DFT results

[r2SCAN] K2InGaTe4 [I-4]: formation energy from the elements = -0.83 eV/atom
[r2SCAN+rVV10] InAg₃Cs₂Te₄ [P4₂/mcm, No. 132]: formation energy from the elements = -0.65 eV/atom